Calculated properties

* dimerized Ge(100) (2×1) fully covered by OH/H pairs, one per dimer, with the OH groups in line along one side of the row, surface O atom (bonded to Ge, and to Ti of the adsorbate; level with the adsorbate-free surface's top heavy atom) beside the adsorbed product of the step O-H* + TiCl4 → O-TiCl3* + HCl, coverage 0.78 per nm²: r²SCAN on r²SCAN+rVV10 geometries (remark: the product may have lower forms) ground-state Bader charge of O -1.10 e, Bader charge of O with the core hole (hole charge included) -0.70 e
* the aqueous oxidation of the Si-Si bond of SiH2(SiH3)-SiH3 (a cluster model of silicon) by H2O2, 2 further explicit waters, etchant at 1 mol/L, multistep oxidation: DLPNO-CCSD(T)/CBS//B3LYP-D4 plus ωB97M-V/SMD solvation (remark: this method missed its lab check) ΔG of the reactant complex vs. separated reactants (25 °C) 26.6 kJ/mol, relative Gibbs energy of TS1 (Si-O formation, 25 °C, separated reactants taken as zero) 129.1 kJ/mol, ΔG of the pre-cleavage intermediate measured from the separated reactants at 25 °C 122.2 kJ/mol, free energy of the second transition state (formation of the Si-O bond with cleavage of the Si-Si and O-O bonds) with respect to the isolated reactants at 25 °C 124.1 kJ/mol, Gibbs free energy of the product complex relative to the separated reactants at 25 °C -473.5 kJ/mol
* Al(CH3)ClI adsorbed on Al/Cu-terminated η2-CuAl(001) (axes b < c < a): rev-vdW-DF2 d(Al_ads–Cu_surf), shortest 2.38 angstrom, shortest Al-Al bond length at the adsorbate/surface interface 3.04 angstrom, d(Cl_ads–Al_surf), shortest 2.35 angstrom, d(I_ads–Al_surf), shortest 2.76 angstrom, aluminum–carbon bond length in the adsorbate 1.96 angstrom, carbon–hydrogen bond length in the adsorbate 1.10 angstrom
* silicon carbodiimide nitride (Aea2, No. 41), Ta_Si defect: r²SCAN shortest Ta–N bond length, q = +1 1.91 angstrom, tantalum displacement from the lattice site in the +1 charge state 0.15 angstrom, shortest Ta–N bond length, q = 0 1.98 angstrom, tantalum displacement from the lattice site in the 0 charge state 0.27 angstrom, shortest Ta–N bond length, q = -1 1.82 angstrom, tantalum displacement from the lattice site in the -1 charge state 0.28 angstrom
* isolated slab with 6 metal-atom layers built from bulk ferroelectric Pca21 ZrO2 in the (010) orientation, polar axis c, with 2 NH3 taken up on each face per 27 Å² cell: r²SCAN on r²SCAN+rVV10 geometries (remark: not checked against measurements; the bare film is only metastable) integral adsorption energy per NH3, starting from the uncovered film (negative for exothermic uptake) -1.168 eV
* B_Zr in a-Ni50Zr50, mean over sites: RPBE on r²SCAN geometries (remark: not checked against measurements; a learned potential made the glass; only 1 site gave a value; sites were chosen for an easy hop of the host's atom) migration barrier into a neighboring Zr vacancy 0.80 eV
* O interstitial near the amorphous Al2O3/amorphous SiO2 interface, 0.9 Å into the amorphous Al2O3 from interface 2, bonded to 4 Al at charge +2, bonded to 4 Al at charge -2: HSE06 (remark: one site in one model; the defect moves or rebonds away from this site) total spin moment in charge state +2 0.00 μ_B, O–Al bond length, the shortest bond of the O atom, in charge state +2 1.797 angstrom, partial charge of the oxygen atom from intrinsic atomic orbitals, charge state +2 -0.87 e
* reaction MoCp2Cl2* + O* → MoCpCl2* + cyclo[CH(O)CHCHCHCH]* on Mo(110) precovered with 9.1 O per nm², 1.75 nm² cell: rev-vdW-DF2 (remark: this method missed its lab check on clean surfaces' barriers; the barrier may be far too high, as the path may not begin at the reactant's lowest pose; only an estimate, as no saddle converged) activation barrier from reactants adsorbed at infinite separation 0.95 eV
* the aqueous oxidation of the Si-Ge bond of Si(OH)2F-GeH3 (a cluster model of SiGe) by HO2⁻, 3 further explicit waters, etchant at 1 mol/L, multistep oxidation: ωB97M-V/SMD//B3LYP-D4 (remark: this method missed its lab check) reactant complex (RC) electronic energy relative to infinitely separated reactants -86.0 kJ/mol, electronic energy of the intermediate adduct with respect to the isolated reactants -96.9 kJ/mol, electronic energy of the second transition state relative to the separated reactants, Ge-O forms, Si-Ge breaks and O-O breaks -63.2 kJ/mol, electronic energy ΔE of the product complex referenced to the free reactants -556.3 kJ/mol
* thermal ALD of Ir on Ir(100) from Ir(MeCp)(chd), then H2, doses: 10 Pa for 2 s then 100 Pa for 10 s, with 5 s purges, chd: 1,3-cyclohexadiene: a mean-field microkinetic model on RPBE//rev-vdW-DF2 (worse than guessing on published processes) (remark: this model missed its lab check; the precursor already loosens a ligand as it lands; the model has no sink for the precursor's carbon, so any that stays limits growth; no growth of Ir, with solid C favoured; that may be false, as this functional puts deposition too far uphill) net Ir loading per cycle at T = 300 °C 0.13 atoms/nm², net Ir loading per cycle at T = 400 °C 0.087 atoms/nm²
* AlH2(Me-amd) adsorbed on Al-terminated Ni2Al3(10-11), Me-amd: N,N'-dimethylacetamidinate: detailed balance with unit sticking on RPBE//rev-vdW-DF2 (remark: the same calculation in rev-vdW-DF2 missed its lab check on binding energies) log10(k_d/s⁻¹) for desorption at 200 °C 8.5, log10(k_d/s⁻¹) for desorption at 300 °C 10.7, log10(k_d/s⁻¹) for desorption at 400 °C 12.2
* silicon, (Ga_Si–Au_Si) defect complex, charge +1, spin 1/2, about Cs symmetry, nucleus: Si with 3 Si at 2.34 to 2.36 Å and 1 Au at 2.42 Å, with the most spin: PBEsol on HSE06 geometries integrated spin magnetization in the atom's Voronoi volume 0.161 electrons
* the aqueous reaction [BF3(OSiH3)]⁻ + H2O → [BF3(OH)]⁻ + SiH3(OH), undissociated molecules at 1 mol/L in pure water, no explicit solvent: ωB97M-V/SMD//B3LYP-D4 (remark: checked against only a few measurements) ΔG_rxn at 25 °C 2.9 kJ/mol, reaction energy (electronic, no ZPE or thermal corrections) 17.3 kJ/mol
* Cr2O3(01-12) at zero adsorbate coverage, reaction Cr* + 3 HCOOH(g) → Cr vacancy holding 3 H + Cr(HCOO)3(g) at a top Cr atom (originally bonded to 5 O), 1.32 nm² cell: rev-vdW-DF2//r²SCAN+rVV10 (remark: r2SCAN+rVV10 missed its lab check on which materials etch; the last uptake includes an O atom's return to its site) energy change of the overall reaction per etched atom -0.77 eV
* the reaction Si3H8* → SiH3SiH2SiH2* + H* on Si-terminated NbSi2(10-12) precovered with 3.9 N(CH3)2 per nm², 1.53 nm² cell: harmonic transition-state theory on rev-vdW-DF2 (remark: this method missed its lab check on clean surfaces' barriers; an adsorbed state may be short-lived; it may split as it lands; the surface itself rearranges; the layer rearranges into a higher form than its reference, and a lower one may exist) log10 of the rate constant of the forward reaction in s⁻¹ at 200 °C 10.9, log10 of the rate constant of the forward reaction in s⁻¹ at 300 °C 10.6, log10 of the rate constant of the forward reaction in s⁻¹ at 400 °C 10.4
* the reaction Rh(acac)(cod)* + O* → Rh(cyclo[CCH2CH2CHCHCH2CH2CH])(acac)* + OH* on Rh(100), acac: acetylacetonate, cod: 1,5-cyclooctadiene: optB88-vdW//rev-vdW-DF2 (remark: the same calculation in rev-vdW-DF2 missed its lab check) activation barrier from reactants adsorbed at infinite separation 0.51 eV
* uncovered (110) face of tungsten, surface W atom (bonded to 10 W, and to Al of the adsorbate; level with the adsorbate-free surface's top heavy atom; one of 2 alike) beside the adsorbed product of the step AlHMe2 → AlMe2* + H*, coverage 0.88 per nm²: RPBE ΔSCF on r²SCAN+rVV10 geometries (remark: its lab check passed, but had no case like this; the product may have lower forms) W 4f7/2 BE (vs. E_F, one-point calibration to experiment) 31.04 eV, binding energy offset of the tungsten 4f7/2 photoemission peak from the substrate's own peak -0.36 eV
* aqueous [Y(C2HO4)(H2O)6]²⁺, square antiprismatic, singlet, ligand bound by 2 carboxyl O, protonated at carboxyl O; ligand, in any protonation state: oxalate: B3LYP-D4/C-PCM with no outer waters min. Y–O bond length (ligand carboxyl O) 2.336 angstrom, largest distance from Y to a coordinated carboxyl O atom 2.467 angstrom, r_min(Y–O_water) 2.383 angstrom, maximum Y–O(water) bond length 2.412 angstrom
* Mg3CdTe4 (P-43m), interstitial Li, an ordered alloy, in the growth that favours it most, with chemical potentials relative to the elements of -1.25 eV for Li: r²SCAN+rVV10 with HSE06 band edges (remark: a lower state may be missing; not checked against measurements) defect formation energy ΔH_D,q (q = +1, E_F = E_V) -1.17 eV, defect formation energy at mid-gap 0.21 eV
* dimolybdenum carbide (Pbcn, No. 60), boron hopping between interstitial positions: r²SCAN (remark: not checked against measurements) diffusion barrier along [001] without ZPE correction 2.20 eV, E_m along [001] (with ZPE) 2.16 eV
* short-circuited metal-insulator-metal stack (metal: W(111), insulator: wurtzite Al0.86B0.14N(0001)), 8 cation planes thick, ordered alloy with zigzag chains of the rarer cation, bcc W strained to fit the film, abrupt single-domain model: PBEsol with a finer k-mesh on r²SCAN+rVV10 geometries (remark: the same calculation in r2SCAN+rVV10 missed its lab check; includes any change in the interface's bonding) ferroelectric modulation of the electron barrier height (polarisation away from minus towards the electrode) 0.62 eV
* amorphous In-Ga-Zn-O (In:Ga:Zn = 4:1:1), O atom (bonded to 2 In and 1 Ga; 2.96 Å from the defect) at interstitial H (charge -1; as H on metal; nearest metals Zn at 1.8 Å, In at 1.8 Å, Zn at 3.2 Å, Ga at 3.4 Å and Ga at 3.7 Å): r²SCAN (remark: such values missed their lab check; a learned potential made the glass; usually not the lowest form at this charge; includes a lasting rearrangement of the glass) oxygen-17 quadrupolar coupling C_Q 5.94 MHz, asymmetry η_Q of the quadrupole coupling tensor 0.30
* Ru(0001) covered by a quarter monolayer of hcp-hollow O in a (2×2) structure, band of the C-C stretch of CH bonded to two C and Ru (mixed with the bend of CH bonded to two C and Ru; the 2nd highest in wavenumber of 4 such; 2 modes per cell) at the reacting site after the step RuCp2 → Ru(C5H5)* + C5H5*, 1.0 nm² cell: r²SCAN+rVV10 (remark: such values missed their lab check in r2SCAN+rVV10; the product may have lower forms) lowest harmonic normal-mode frequency within the band 1315 cm^-1, highest harmonic frequency in the band 1321 cm^-1
* anatase TiO2 with 4 V for Ti and 1 Ti vacancy in 16 formula units, lowest arrangement found, stress-free, space group C2, the ideal anatase cell's axes a ≤ b: LDA (remark: not checked against measurements; includes local shifts around the defects) average a-axis polar displacement of titanium atoms 0.007 angstrom, mean Ti polar displacement ⟨u_b⟩ 0.007 angstrom, c component of the average Ti polar displacement 0.000 angstrom
* gaseous Zr(CH3)2F2: ωB97X-D3(BJ) net dipole moment 1.36 D
* amorphous In2O3, H on metal at an O vacancy holding two H (charge +2): LAK on r²SCAN geometries (remark: such values missed their lab check, which had only other elements; a learned potential made the glass) mean abs(C_Q) for ²H over 7 sites 0.044 MHz, unsigned quadrupolar coupling C_Q of the ²H nucleus, lowest value among 7 sites 0.032 MHz, maximum magnitude of the ²H quadrupolar coupling constant C_Q over 7 sites 0.055 MHz, 1σ scatter of absolute ²H C_Q values over 7 sites 0.009 MHz
* TiN(100) (clean surface), surface Ti atom (bonded to 5 N, and to Cl of the adsorbate; 0.1 Å below the adsorbate-free surface's top heavy atom; one of 3 alike) beside reacted SiMeCl3 (split into CH3Cl2Si (on Ti) and Cl (on Ti)), coverage 0.86 per nm²: r²SCAN ΔSCF on r²SCAN+rVV10 geometries (remark: its lab check passed, but had no case like this; other products may be lower) binding energy offset of the titanium 2p3/2 photoemission peak from the substrate's own peak 0.24 eV, Ti 2p3/2 core-level shift excluding final-state screening, relative to the same line of the substrate 0.36 eV, final-state relaxation term in BE(Ti 2p3/2) − BE(substrate Ti 2p3/2) -0.12 eV
* the aqueous oxidation of the In-P bond of In(OH)2(H2O)-PH2 (a cluster model of InP) by H2O2, 1 further explicit water, etchant at 1 mol/L, multistep oxidation: r²SCAN-D4/SMD//B3LYP-D4 (remark: this method missed its lab check; includes the metal's uptake of water; the metal may hold too few waters) ΔG of the reactant complex vs. separated reactants (25 °C) -12.5 kJ/mol, Gibbs energy of the first transition state relative to the separated reactants (P-O forms, O-O breaks and H transfer, 25 °C) 61.2 kJ/mol, relative free energy of intermediate 1 from the separated reactants, post oxidant splitting, bond intact and no new group except water on the metal, 25 °C -322.1 kJ/mol, free energy of the second transition state (formation of the In–O bond) relative to the isolated reactants at 25 °C -313.6 kJ/mol, Gibbs energy of the second intermediate relative to the separated reactants (with the bond whole and a new group other than water on the metal after the oxidant has split, 25 °C) -323.4 kJ/mol, Gibbs energy of the third intermediate relative to the separated reactants (with the bond whole and a new group other than water on the metal after the oxidant has split, 25 °C) -298.5 kJ/mol
* vapor-phase conversion of TaI5 to Ta((CH3)3CNH)I4 by protonolysis with (CH3)3CNH2 (byproduct HI): ωB97M-V//ωB97X-D3(BJ) ratio of the Eckart tunneling-corrected to the uncorrected rate constant for the highest TS at 100 °C 1.2, ratio of the Eckart tunneling-corrected to the uncorrected rate constant for the highest TS at 200 °C 1.1, ratio of the Eckart tunneling-corrected to the uncorrected rate constant for the highest TS at 300 °C 1.1, ratio of the Eckart tunneling-corrected to the uncorrected rate constant for the highest TS at 400 °C 1.1
* Ta5N6 (P63/mcm), C migration by the interstitial mechanism, at rest C takes a site of N and pushes that atom out, at the highest saddle for diffusion in three dimensions, C next to 3 N and 4 Ta: r²SCAN (remark: the real crystal is probably full of vacancies, unlike this ideal one; rough, from a coarse k-mesh) defect relaxation volume 10.6 Å³
* TaSi2(10-12) surface reaction SiHCl3* → SiCl3* + H* (Si-terminated slab, 7.9 at./nm² of preadsorbed Si), 1.53 nm² cell: RPBE//rev-vdW-DF2 (remark: the reactant is unbound in this method, so this means little) activation barrier relative to the adsorbed reactant 1.01 eV
* amorphous SiO2 surface with OH at an areal density of 4.1 nm⁻², C atom (bonded to 3 H and C; one of 4 alike) of intact adsorbed Hf(OEt)4, coverage 0.34 per nm²: HSE06 ΔSCF on r²SCAN+rVV10 geometries (remark: its lab check passed, but had no case like this; one small patch, and a learned potential made the glass; the surface is metastable, as it has a lower form; at best metastable, as a reacted form is lower) C 1s core-level binding energy (CLBE, from the surface's pre-adsorption vacuum level, aligned to one measured peak) 290.02 eV